According to DFT (r2SCAN), a vacancy of O next to interstitial H in HfSiO4 [I41/amd] (charge +1, Cs symmetry, atom: the defect's H, with 1 Si and 1 Hf as neighbours) (remark: the H fills the vacancy) has a ∠Si–H–Hf of 161 degrees.
At the PBE0-D3(BJ)//ωB97X-D3(BJ) level, the gas-phase dissociative electron attachment e⁻ + Rh(Me-amd)(CO)2 → Rh(CO)2⁻ + Me-amd (Me-amd: N,N'-dimethylacetamidinato) (remark: not checked against measurements) shows a thermochemical threshold E_th(0 K) of 1.72 eV.
At the transition-state theory on ωB97M-V//r2SCAN+rVV10 level, tricarbonyl(cycloheptatriene)molybdenum adsorbed on a-Si₃N₄ slab terminated by NH₂ (4.3 nm⁻²) and NH (4.3 nm⁻²) (1.16 nm² cell, gas at 10 Pa) (remark: not checked against measurements; one patch of a glass that a learned potential made; the slab has a lower form) shows a log10 of the equilibrium site occupancy (fraction of sites) by the intact molecule at 250 °C, neglecting reactions of -5.4.
According to B2GP-PLYP-D3(BJ)//ωB97X-D3(BJ), the gas-phase electron-impact dissociative ionization InHBr + e⁻ → Br⁺ + InH + 2e⁻ (remark: not checked against measurements) has a thermochemical threshold E_th(0 K) of 13.87 eV.
According to DFT (r2SCAN), an interstitial hydrogen atom paired with an interstitial hydrogen atom in 3C-SiC (in its lowest form at each charge) (remark: not checked against measurements) has a P_min (q = 0), lowest principal value of the elastic dipole tensor P_ij (P > 0 for expansion) of 7.8 eV, a middle principal value of the elastic dipole tensor P_ij at q = 0 (positive = expands the crystal) of 7.8 eV and a highest principal component of the elastic dipole tensor, P_max (charge state 0, positive for expansion of the host) of 20.4 eV.
According to DFT (r2SCAN), an O atom (bonded to 2 In, 1 Ga and 1 Zn; 3.15 Å from the defect) at an O vacancy holding one H (charge +1; as H on metal; the missing O was bonded to 3 In; nearest metals In at 2.1 Å, In at 2.2 Å, In at 2.4 Å, In at 3.1 Å and In at 3.2 Å) in In-Ga-Zn oxide (amorphous, 4:2:3 metal atomic ratio) (remark: not checked against measurements; a learned potential made the glass; without the cell's charged background, about 0.2 eV higher per unit of positive charge; with the core hole its sign may differ) has an O 1s binding energy shift in the initial-state approximation, relative to the O mean in the pristine film of 0.03 eV and a ΔE_B(O 1s, initial state) with respect to the same site in the defect-free cell of 0.10 eV.
At the PBEsol ΔSCF on HSE06 geometries level, an O atom (bonded to 2 Ga at 1.90 to 2.06 Å, 1 Hf at 2.17 Å and 1 In at 2.29 Å; 0.9 Å into the amorphous InGa3Zn2O8 from the interface) in a stack of a-HfO₂ on a-InGa₃Zn₂O₈ (remark: atoms' shifts narrowly missed their lab check; one small model of the interface) shows an oxygen 1s binding energy minus its average over the interior of the amorphous InGa₃Zn₂O₈ layer of 0.34 eV, an initial-state shift ΔE_B of the O 1s level relative to its mean in the interior of the amorphous InGa₃Zn₂O₈ of 0.37 eV and an O 1s final-state shift vs. the mean BE inside the a-InGa₃Zn₂O₈ layer of -0.03 eV.
According to DFT (r2SCAN), a Ga atom (bonded to 4 O; 3.67 Å from the defect) at interstitial H (charge -1; as H on metal; nearest metals Zn at 1.6 Å, Zn at 1.7 Å, In at 3.2 Å, In at 3.4 Å and Zn at 3.4 Å) in amorphous InGaZnO4 of low density (5.53 g/cm³) (remark: such values missed their lab check; a learned potential made the glass; usually not the lowest form at this charge) has a nuclear quadrupole coupling constant C_Q of ⁷¹Ga of -23.1 MHz and a quadrupolar asymmetry parameter η_Q of 0.53.
According to HSE06 on r2SCAN geometries, an O atom (bonded to 2 In and 1 Ga; 3.79 Å from the defect) at interstitial H (charge +1; as a hydroxyl; nearest metals Zn at 2.4 Å, In at 2.7 Å, In at 2.9 Å, In at 2.9 Å and In at 2.9 Å) in amorphous In-Ga-Zn oxide (In:Ga:Zn = 5:1:3) (remark: such values missed their lab check; a learned potential made the glass; includes a lasting rearrangement of the glass) has a ¹⁷O quadrupole coupling C_Q (eQV_zz/h) of 5.13 MHz.
According to TASK on r2SCAN geometries, the P42/mnm phase of SnO₂ containing 1.1×10²¹ titanium atoms per cm³ in place of 4.17% of its tin atoms (periodic array of neutral dopants, at the undoped r2SCAN lattice, no spin-orbit coupling) (remark: not checked against measurements) has a mean energy of the third-lowest Ti d level in the conduction band (above the valence band edge) of 5.61 eV, a bottom of the third-lowest Ti d level in the conduction band (above the valence band edge) of 5.13 eV, a top of the third-lowest Ti d level in the conduction band (above the valence band edge) of 6.12 eV, a filling of the third-lowest Ti d level in the conduction band of 0.0 % and a share on Ti of the third-lowest Ti d level in the conduction band of 44 %.
At the DFT (LDA) level, RP-structured Ca₄Ti₃O₁₀ (stress-free, space group P21/c, the ideal Ruddlesden-Popper cell's axes a ≤ b, single domain at 0 K and fixed strain) (remark: the same calculation in r2SCAN+rVV10 missed its lab check; the Ruddlesden-Popper cell can't hold tilts that may lower it) shows a static relative permittivity along the a axis of 107, a b-axis static dielectric constant of 107 and a static k value in the c direction of 31.1.
According to RPBE//rev-vdW-DF2, the surface step Mo(PF₃)(ads) → Mo(ads) + PF₃(ads) on tetragonal-phase MoSi₂(112) with Si termination (remark: the top lies below the separated reactants or products) has an activation energy from the adsorbed reactant of 1.25 eV.
At the harmonic transition-state theory on optB88-vdW//rev-vdW-DF2 level, the H-transfer step from adsorbed CH₃CH₂OH to the W(110) surface, CH₃CH₂OH* → CH₂CH₂OH* + H* (remark: the same calculation in rev-vdW-DF2 missed its lab check on barriers) shows a log10 of the forward rate constant in s⁻¹ at 200 °C of 5.2, a log10 of the forward rate constant in s⁻¹ at 300 °C of 6.4, a log10 of the forward rate constant in s⁻¹ at 400 °C of 7.1, a log10 of the reverse rate constant in s⁻¹ at 300 °C, per site at unit coverages of 2.3 and a log10 of the reaction probability per incident gas molecule at 300 °C of -1.6.
According to ωB97M-V//r2SCAN+rVV10, the reaction Ru(tmm)(CO)3 → Ru(tmm)(CO)2* + CO (Ru(tmm)(CO)3 = tricarbonyl(trimethylenemethane)ruthenium) at a full inhibitor layer of butanethiol (bound by BuSH + OH* → C4H9S* + H2O; 3.1 per nm²), less one molecule per cell, on amorphous Ta₂O₅ with 4.7 OH/nm² (1.27 nm² cell) (remark: not checked against measurements; one patch of a glass that a learned potential made; the slab has a lower form) has a ΔE_r for forming the adsorbed products from the non-interacting reactants of 0.43 eV and a reaction energy including product desorption, relative to the separated reactants of 0.72 eV.
According to r2SCAN-D4/SMD//B3LYP-D4, H₃PO₄-promoted hydrolytic cleavage of the Si–N bond of Si(OSiH₃)(NH₂)₂-NHSiH₃ (a cluster representing silicon oxynitride) in water (3 further explicit waters, etchant at 1 mol/L, associative path) (remark: this method missed its lab check; probably overstates the barrier, as another protonated group would leave first; ωB97M-V's Si-N barriers are far below those from measured etch rates) has a Δ‡G at 25 °C (greatest increase from the reactants or any preceding local minimum, counting those off the path) of 85.8 kJ mol⁻¹ and a log10 of the pseudo-first-order Eyring rate constant per bond in s⁻¹ at 25 °C and 1 mol/L etchant of -2.2.
At the r2SCAN+rVV10 level, the reaction Hf(OiPr)4 → Hf(OiPr)3* + OiPr* (Hf(OiPr)4 = tetraisopropoxohafnium) at a full inhibitor layer of acetylacetone (enol) (bound by Hacac → C5H7O2* + ½ H2; 2.7 per nm²), less one molecule per cell, on Cu(111) (clean surface) (1.48 nm² cell) (remark: not checked against measurements; a product has no bond to the surface, and might desorb; the inhibitors move aside, over an unknown barrier) shows a ΔE_r for forming the adsorbed products from the non-interacting reactants of -1.64 eV.
At the PBEsol ΔSCF on r2SCAN+rVV10 geometries level, a Hf atom (bonded to 4 I, and to 2 O of the surface) of intact adsorbed HfI4 on amorphous SiO₂ with 4.1 Si-CH₃ groups/nm² (coverage 0.69 per nm²) (remark: its lab check passed, but had no case like this; one small patch, and a learned potential made the glass; its calibration, in a metal, may not carry over; at best metastable, as a reacted form is lower; less sure for a transition metal in a compound) shows a Hf 4f7/2 core-electron binding energy (CEBE) from the adsorbate-free substrate's vacuum level on a scale anchored to one measured line of 21.40 eV.
At the ωB97M-V//ωB97X-D3(BJ) level, the gas-phase insertion reaction of SiH₂ with MoCl₅ giving Mo(SiH₂Cl)Cl₄ (remark: this method missed its lab check on transition metals' reaction enthalpies) shows a Δ_rH(298 K) of -294.5 kJ mol⁻¹, a reaction Gibbs energy Δ_rG at 100 °C and 1 bar of -233.9 kJ mol⁻¹, a reaction Gibbs energy Δ_rG at 200 °C and 1 bar of -217.3 kJ mol⁻¹, a reaction Gibbs energy Δ_rG at 300 °C and 1 bar of -200.9 kJ mol⁻¹ and a reaction Gibbs energy Δ_rG at 400 °C and 1 bar of -184.6 kJ mol⁻¹.
According to one-shot HSE06 on r2SCAN+rVV10 orbitals and geometries, an isolated slab with 8 metal-atom layers built from bulk P21/c ZrO₂ in the (110) orientation (with 1 × (O replaced by 2 F) on each face per 39 Å² cell) (remark: not checked against measurements; the k-mesh can miss a band edge) has an electron affinity measured from the bulk E_C to the mean of the two surface vacuum levels of 3.74 eV.
According to DFT (r2SCAN), Ta at the Σ7 (321)[-111] symmetric tilt grain boundary in bcc Mo (substituting for Mo 2.3 Å from the boundary plane, one solute atom per 0.93 nm²) (remark: this method missed its lab check) has an E_seg relative to a substitutional site in bulk Mo (negative if bound) of 0.00 eV.
At the optB88-vdW//rev-vdW-DF2 level, AlH₃F(a) → AlH₃(a) + F(a) on RhAl(110)-Al/Rh (remark: the same calculation in rev-vdW-DF2 missed its lab check) shows an activation energy from the adsorbed reactant of 1.22 eV.
According to transition-state theory with Eckart tunneling on r2SCAN-D4//ωB97X-D3(BJ), the gas-phase reaction of Pt(CH₃)₂ with H₂O giving the oxidative-addition product PtH(CH₃)₂(OH) (remark: the same calculation in ωB97M-V missed its lab check on rates; may be far slower at low pressure) has a log₁₀ of the second-order rate constant (cm³ molecule⁻¹ s⁻¹) in the infinite-pressure limit at 100 °C of -20.1, a log₁₀ of the second-order rate constant (cm³ molecule⁻¹ s⁻¹) in the infinite-pressure limit at 200 °C of -18.6, a log₁₀ of the second-order rate constant (cm³ molecule⁻¹ s⁻¹) in the infinite-pressure limit at 300 °C of -17.5 and a log₁₀ of the second-order rate constant (cm³ molecule⁻¹ s⁻¹) in the infinite-pressure limit at 400 °C of -16.8.
At the r2SCAN+rVV10 level, atomic N adsorbed on Ru(0001), with a quarter layer of O in hcp hollows (2×2) (coverage 0.99 per nm²) shows a surface preparation energy (distortion to the adsorption geometry) of 0.34 eV, an interaction energy of the strained adsorbate and surface in the distortion/interaction analysis of -5.65 eV, a nonlocal correlation contribution to the adsorption energy (dispersion) of -0.14 eV, a zero-point energy change upon adsorption (ΔZPE) of 0.10 eV and a highest harmonic wavenumber of the adsorbate of 587 cm^-1.
At the DFT (r2SCAN) level, ZrO₂ (Pca2₁) doped with Sn at 18.8% of the cation sublattice (stress-free, one quasi-random Zr26Sn6O64 cell) (remark: not checked against measurements; uncertain, as one strain is very soft) shows a Hill-averaged bulk modulus of 134 GPa and a VRH shear modulus of 86 GPa.
According to ωB97M-V/SMD//B3LYP-D4 with 12 explicit outer waters, the neutral complex [Ru(NO₃)₃(H₂O)₃] in water (octahedral, doublet, ligand bound by 3 O; ligand, in any protonation state: nitrate) has a total IAO charge on the outer water molecules of 0.31 e.
At the optB88-vdW//rev-vdW-DF2 level, NO adlayer on the Al/Ni-terminated NiAl(110) surface (0.94 nm² cell) (remark: not checked against measurements; the surface itself rearranges) shows an average adsorption energy per adsorbate at a coverage of 8.5 nm⁻² (negative if bound) of -1.72 eV.
According to DFT (r2SCAN), a Zn atom (bonded to 3 O; to 4 O without the defect; 1.82 Å from the defect) at an O vacancy (charge 0; the missing O was bonded to 3 In and 1 Zn; nearest metals In at 1.8 Å, Zn at 1.8 Å, In at 2.2 Å, In at 2.9 Å and Zn at 3.7 Å) in In-Ga-Zn oxide (amorphous, 1:1:2 metal atomic ratio) (remark: such values missed their lab check; a learned potential made the glass) has a ⁶⁷Zn NMR quadrupolar coupling parameter C_Q of -16.1 MHz and a quadrupolar asymmetry parameter η_Q of 0.65.
At the DFT (r2SCAN) level, bcc-Ta ATGB Σ3 (774)/(558) (tilt axis [1-10]) (remark: may depend on the cell's size) shows a shortest Ta-Ta contact of 2.57 Å.
According to r2SCAN+rVV10//rev-vdW-DF2, an adlayer of CN on Si-terminated Mo5Si3(110) (1.01 nm² cell) (remark: not checked against measurements; the surface itself rearranges; at best metastable in rev-vdW-DF2; lies above a mixture of thinner and denser layers in rev-vdW-DF2) has a Ē_f per adsorbate (θ = 11.9 nm⁻², zero of energy: CH₄(g), NH₃(g), H₂(g)) of 3.33 eV.
At the DLPNO-CCSD(T)/CBS//B3LYP-D4 plus ωB97M-V/SMD solvation with no outer waters level, the aqueous complexation reaction [In(H₂O)₆]³⁺ + NCS⁻ = [In(NCS)(H₂O)₅]²⁺ + H₂O (ligand, in any protonation state: thiocyanate) (remark: the same calculation in ωB97M-V/SMD missed its lab check; the method's mean absolute error on like measurements is 9.5 log units) shows a log10 of the stability constant at 25 °C of 9.0.
According to RPBE, near-interfacial V_O in an amorphous Al₂O₃/In₃GaZn₂O₈ bilayer, both layers amorphous (2.6 Å into the amorphous In3GaZn2O8 from interface 1, total charge 0, reaction: the O vacancy + H2 → 2 H on its cations) (remark: one path at one site in one model; not checked against measurements) has a relative energy of the transition state (zero: separated neutral site and H₂ gas molecule) of 1.90 eV and a ΔE_FS vs. neutral site + H₂(g) of 1.20 eV.
According to ωB97M-V//ωB97X-D3(BJ), the gas-phase dissociation FeBr(CO)3 → Fe(CO)3 + Br (remark: not checked against measurements; a ground state's spin is unsure) has a dissociation energy at 0 K of 3.07 eV.